formula & space group & case & functional & calculated smallest direct gap [eV] & measured \\
\hline
YAl3N4 & Cm, no. 8 & - & B3LYP & 4.840 & - \\
Sn3S2Se4 & C2/m, no. 12 & - & r2SCAN+D3(BJ)-ATM & 1.387 & - \\
ordered HfSe0.75S1.25 & Cm, no. 8 & Cm order with 58% unlike pairs & HSE06 & 1.394 & - \\
Hf4TiGeSi2O16 & P-4m2, no. 115 & - & LDA & 4.158 & - \\
Ba3BPO3 & P63/mmc, no. 194 & +1% biaxial strain in the (0001) plane & HSE06@PBE & 2.477 & - \\
zinc-blende CdTe & F-43m & - & r2SCAN & 1.157 & band gap 1.5 eV (zinc blende) \\
Ga2AlP3 & P3m1, no. 156 & - & HSE06@PBE & 2.623 & - \\
ScYAl2O6 & P-3m1, no. 164 & - & HSE06 & 5.996 & - \\